Simulation summary

With HSE06, we obtain for amorphous In-Sn oxide (In:Sn = 9:1) (remark: a learned potential made the glass; not checked against measurements) an In contribution to the VBM of 5 %, a Sn contribution to the VBM of 0 % and an O contribution to the VBM of 94 %.

Calculations on an O atom (bonded to 3 In and 1 Ga; 2.40 Å from the defect) at interstitial H (charge +1; as a hydroxyl; nearest metals Ga at 2.4 Å, In at 2.5 Å, Ga at 2.5 Å, In at 2.6 Å and In at 3.3 Å) in amorphous In-Ga-O with In:Ga = 3:1 with r²SCAN (remark: not checked against measurements; a learned potential made the glass; without the cell's charged background, about 0.2 eV higher per unit of positive charge; with the core hole its sign may differ) yield an initial-state O 1s core-level binding energy shift relative to the O average in the defect-free film of 0.05 eV and an O 1s BE shift (initial state only, same atom, defective minus pristine) of 0.11 eV.

With ωB97M-V//PBE0-D3(BJ), we obtain for the gas-phase reaction AlH2(N(CH3)2) → AlH(N(CH3)2) + H (remark: not checked against measurements) a ΔH_298K of reaction of 368.0 kJ/mol.

With ωB97X-D3(BJ), we obtain for the gas-phase ligand exchange RuCp2 + Al(CH3)3 → Ru(CH3)Cp + Al(CH3)2Cp an entropy of reaction at 298 K and 1 bar of 53.4 J/(mol K) and a zero-point energy correction to the reaction enthalpy of -5.1 kJ/mol.

Calculations on the gas-phase dissociation Rh(C4H6)⁺ → Rh⁺ + 1,3-C4H6 (ligand: butadiene) with ωB97M-V//ωB97X-D3(BJ) (remark: not checked against measurements; unsure, as CCSD(T) disagrees; an atom's spin-orbit lowering may be too small) yield a reaction energy for dissociation at 0 K of 2.98 eV.

Calculations on substitutional W on the Sn site in cassiterite (tin dioxide) (spin state with total moment 0 μB for defect charge +2 and 1 μB for defect charge +1) with r²SCAN yield a total mass-weighted distortion ΔQ (+2/+1) of 1.82 amu^½ Å and a largest shift in atomic position between the relaxed +2 and +1 charge states of 0.09 angstrom.

Calculations on Al-terminated CsCl-type RuAl(100) with a flat, clean surface (primitive surface cell) with r²SCAN + Boltzmann transport (remark: this method missed its lab check on pure metals) yield a drift-momentum loss fraction 1 − p on electron scattering (specular = 0) of 0.014, a surface-scattering contribution to the resistivity–thickness product per surface, thick-film limit of 0.12 μΩ cm nm, a non-specularity 1 − p of electron scattering, unrelaxed geometry (0 if specular) of 0.059 and a slope of film resistivity versus inverse thickness per surface, thick-film limit, if surface scattering were fully diffuse of 8.33 μΩ cm nm.

With PBEsol ΔSCF on r²SCAN+rVV10 geometries, we obtain for a C atom (in C8H20HfN2; bonded to 3 H and C; one of 4 alike) of the adsorbed product of the step O-H* + O-Hf(NEt2)3* → (O)2Hf(NEt2)2* + HNEt2 (earlier: Hf(NEt2)4 binds at O-H and loses NEt2 as HNEt2) on amorphous SiO2 with 4.1 OH groups/nm² (areal coverage of 0.69 per square nanometer) (remark: its lab check passed, but had no case like this; one small patch, and a learned potential made the glass; the surface is metastable, as it has a lower form; the product may have lower forms) a C 1s core-electron binding energy (CEBE) from the adsorbate-free substrate's vacuum level on a scale anchored to one measured line of 289.59 eV.

With HSE06, we obtain for N on Te's site in rhombohedral Sb2Te3 (R-3m) (on the 6c site with 3 Sb neighbours at a mean 3.00 Å) (remark: this method missed its lab check) a highest stable defect charge state of 0.00 e and a lowest value of q among the stable charge states of -1 e.

Calculations on an O atom (bonded to 1 In, 2 Ga and 1 Zn at 1.84 to 2.44 Å) in amorphous In-Ga-Zn oxide (In:Ga:Zn = 2:1:1) (defect-free, quenched sample 2) with HSE06 on r²SCAN geometries (remark: such values missed their lab check; a learned potential made the glass) yield a ¹⁷O NMR quadrupolar coupling parameter C_Q of -3.55 MHz.

With r²SCAN, we obtain for interstitial He at the I2 stacking fault on (0001) in AlN (P63mc) (charge 0) (remark: not checked against measurements) a segregation energy at the lowest-energy site in the fault (negative = bound) of 0.313 eV and a segregation energy at the lowest-energy site near the fault (negative = bound) of -0.007 eV.

With r²SCAN-D4//ωB97X-D3(BJ), we obtain for the gas-phase reaction e + YCl3(CO) → YCl2(CO) + Cl⁺ + 2e (remark: not checked against measurements) a thermochemical reaction threshold ΔE(0 K) of 17.88 eV.

With PBEsol on r²SCAN+rVV10 geometries, we obtain for a shorted capacitor of tetragonal (P4mm) BaTiO3 (001) between RuO2-ended SrRuO3(001) electrodes (17 cation planes thick, ending in BaO, cubic perovskite SrRuO3 strained to fit the film, abrupt single-domain model, with Pb in place of all the outermost cations at its top interface, polarized toward the top interface) (remark: not checked against measurements; sensitive to spin; a band edge may be pinned at the Fermi level) an out-of-plane E-field in the film (negative if depolarizing) of -2.1 MV/cm.

Calculations on a C atom (bonded to 3 H and C; one of 3 alike) of intact adsorbed AlEt3 on OH-terminated 4H-SiC(0001) (one OH per surface Si atom) (areal coverage of 1.02 per square nanometer) with PBEsol ΔSCF on r²SCAN+rVV10 geometries (remark: its lab check passed, but had no case like this; an idealized termination) yield a C 1s core-electron binding energy (CEBE) from the adsorbate-free substrate's vacuum level on a scale anchored to one measured line of 288.72 eV and a XPS chemical shift of C 1s from the substrate component of 0.85 eV.

With harmonic transition-state theory on optB88-vdW//rev-vdW-DF2, we obtain for the reaction SiH2I2* → SiH2I* + I* on Si-terminated ZrSi2(021) (axes c < a < b) (remark: the same calculation in rev-vdW-DF2 missed its lab check on barriers) a decadic logarithm of the forward rate coefficient in s⁻¹ at 200 °C of 11.7, a decadic logarithm of the forward rate coefficient in s⁻¹ at 300 °C of 11.8, a decadic logarithm of the forward rate coefficient in s⁻¹ at 400 °C of 11.8, a log10 of the reverse rate coefficient in s⁻¹ per surface site at 300 °C, for unit coverages of the reacting species of -2.8 and a log10 of the reaction probability per incident gas molecule at 300 °C of 0.0.

Calculations on the breaking of the Si-Ge bond in a cluster model of SiGe, SiH2(GeH3)-GeH3, on reaction with F⁻ in the aqueous phase (3 additional explicit water molecules, 1 M etchant, associative mechanism) with ωB97M-V/SMD//B3LYP-D4 (remark: this method missed its lab check; no saddle was found, so a constrained structure stands in for it) yield an electronic energy change from the isolated reactants to transition state 2 (Si-Ge bond dissociation) of 12.8 kJ/mol and a third-transition-state electronic energy ΔE measured from the isolated reactants (Si–O bond making) of 16.0 kJ/mol.